Calculated properties

formula, space group, case, theory, remark, γ_surf [J/m²]
P1 Sr2, No. 227, "(001) surface, film thickness 12.5 Å", r2SCAN+SOC, doubtful: it includes the strain energy of another functional's geometry, 0.45
MgRuCoGe, F-43m, "(110) surface, 10.4 Å film", HSE, doubtful: it includes the strain energy of another functional's geometry, 1.86
LaIrGe, P63/mmc, "(11-20) surface, 6.4 Å film", HISS, doubtful: it includes the strain energy of another functional's geometry, 1.43
Cr1 In2 O8 Te1, No. 65, "(010) surface, film thickness 6.9 Å", MACE-MPA-0 (machine-learned potential), -, 0.40